DFT results

At the r²SCAN+SOC level, a Mg substitutional on Ga (site 1 of 3) in Ga3Al5N7As [Cm, no. 8] (1 in 6) shows a D(E) averaged from about 0.4 eV below to about 0.4 eV above E_F of 0.023 states/eV per atom.

At the HSE06 hybrid DFT level, intermetallic Ca2Mg10AlGa3 [C2, no. 5] shows a D(E) averaged from about 0.4 eV below to about 0.4 eV above E_F of 0.315 states/eV per atom.

According to DFT (PBEsol), intermetallic AgGa6Sn [P4/mmm, no. 123] has a D(E) averaged from about 0.4 eV below to about 0.4 eV above E_F of 0.403 states/eV per atom.

At the HSE06 hybrid DFT level, intermetallic CaMg14Hf [P-6m2, no. 187] shows a D(E) averaged from about 0.4 eV below to about 0.4 eV above E_F of 0.460 states/eV per atom.

According to r2SCAN meta-GGA, intermetallic Sc2ZrPd [P4/mmm, no. 123] has a D(E) averaged from about 0.4 eV below to about 0.4 eV above E_F of 1.009 states/eV per atom.

At the DFT (PBEsol) level, FeNi5P (iron nickel phosphide) [P4/mmm, no. 123] shows a D(E) averaged from about 0.4 eV below to about 0.4 eV above E_F of 0.648 states/eV per atom, a degree of spin polarisation around E_F of -32.57 % and a largest single-site spin moment (m_max) of 3.070 μB.

At the AM05 level, a neutral W-on-Hf antisite (site 1 of 2) in Hf2WIrO8 [Cmm2] (24-atom cell) shows a D(E) averaged from about 0.4 eV below to about 0.4 eV above E_F of 0.367 states/eV per atom.

According to DFT (PBEsol), a neutral Mg vacancy (next to 3 Ga, 1 Mg and 12 Zn) in Mg3Zn8Ga [Cm] (36-atom cell) has a D(E) averaged from about 0.4 eV below to about 0.4 eV above E_F of 0.292 states/eV per atom.

According to OFR2, Ge2BiGaTe5 [R3m, no. 160] has a D(E) averaged from about 0.4 eV below to about 0.4 eV above E_F of 0.341 states/eV per atom.

At the DFT (PBEsol) level, a Pt substitutional on Ag (site 2 of 3) in intermetallic Ag5Cu4 [C2/m, no. 12] (1 in 20) shows a D(E) averaged from about 0.4 eV below to about 0.4 eV above E_F of 0.301 states/eV per atom.

According to HSE06 hybrid DFT, a Rh substitutional on Co in intermetallic ScCoSn4 [Fmmm, no. 69] (1 in 4) has a D(E) averaged from about 0.4 eV below to about 0.4 eV above E_F of 0.358 states/eV per atom.

According to r2SCAN meta-GGA, Si substituting for Ga in La5Ga2 [C2/c] (1 in 8) (remark: doubtful: the cells may differ in a second way, such as a distortion that only some of them made, so their differences needn't come from the stated change) has a D(E) averaged from about 0.4 eV below to about 0.4 eV above E_F of 1.059 states/eV per atom.

At the r2SCAN meta-GGA level, intermetallic Hf2MnCo3 [R-3m, no. 166] shows a D(E) averaged from about 0.4 eV below to about 0.4 eV above E_F of 0.764 states/eV per atom, a degree of spin polarisation around E_F of -31.96 % and a largest single-site spin moment (m_max) of 2.845 μB.

At the DFT (PBEsol) level, intermetallic Mg3Pd3Ga2 [Cmcm, no. 63] shows a D(E) averaged from about 0.4 eV below to about 0.4 eV above E_F of 0.349 states/eV per atom, a Hill-averaged shear modulus G_H of 22.20 GPa, an aggregate Young's modulus Y (VRH) of 61.46 GPa, a Poisson's ratio (Voigt–Reuss–Hill average) of 0.385, a polycrystalline longitudinal sound velocity of 4.248 km s⁻¹ and a transverse wave speed c_T in a polycrystalline solid of 1.840 km s⁻¹.

At the DFT (PBEsol) level, intermetallic Fe6MnCo2 [R-3, no. 148] shows a D(E) averaged from about 0.4 eV below to about 0.4 eV above E_F of 1.000 states/eV per atom, a degree of spin polarisation around E_F of 16.89 %, a Hill-averaged shear modulus G_H of 104.2 GPa, an aggregate Young's modulus Y (VRH) of 268.8 GPa, a highest Gamma-point phonon wavenumber of the calculated cell of 307.9 1/cm and a largest single-site spin moment (m_max) of 2.337 μB.

At the DFT (PBEsol) level, a neutral B vacancy (next to 1 B) in W3RhB3 (tungsten rhodium boride) [Cmcm, no. 63] (42-atom cell) shows a D(E) averaged from about 0.4 eV below to about 0.4 eV above E_F of 0.440 states/eV per atom.

At the BEEF-vdW level, a Mg substitutional on Ag (site 3 of 3) in intermetallic PdNi2Ag3In9 [P3m1, no. 156] (1 in 9) shows a D(E) averaged from about 0.4 eV below to about 0.4 eV above E_F of 0.373 states/eV per atom.

According to HSE03, a Ba substitutional on Y in LaYP2 (lanthanum yttrium phosphide) [P4/mmm, no. 123] (1 in 8) has a D(E) averaged from about 0.4 eV below to about 0.4 eV above E_F of 0.282 states/eV per atom.

According to r2SCAN meta-GGA, a neutral Sr-on-Ba antisite defect in ordered Ba0.75Sr0.25Au [Im-3m, no. 229] (32-atom cell) has a D(E) averaged from about 0.4 eV below to about 0.4 eV above E_F of 0.716 states/eV per atom.

At the r²SCAN+D3(BJ)-ATM+SOC level, Ag substituting for Ir (11-fold site) in Sc2Hf2Ir3 [R-3m] (1 in 21) shows a D(E) averaged from about 0.4 eV below to about 0.4 eV above E_F of 0.340 states/eV per atom.

At the r²SCAN+SOC level, Ca3InNSb2 [Immm, no. 71] shows a D(E) averaged from about 0.4 eV below to about 0.4 eV above E_F of 0.116 states/eV per atom.

According to MS-PBEl, Y2NiCuC (yttrium nickel copper carbide) [P4/mmm, no. 123] has a D(E) averaged from about 0.4 eV below to about 0.4 eV above E_F of 0.612 states/eV per atom.

At the r2SCAN meta-GGA level, Hf2Zr5TaON7 [P1, no. 1] (far pair) shows a D(E) averaged from about 0.4 eV below to about 0.4 eV above E_F of 0.304 states/eV per atom.

At the SCAN+rVV10 level, a neutral Cr-on-Ti antisite defect in ordered Hf0.5Ti0.5Cr2 [F-43m, no. 216] (24-atom cell) shows a D(E) averaged from about 0.4 eV below to about 0.4 eV above E_F of 0.691 states/eV per atom.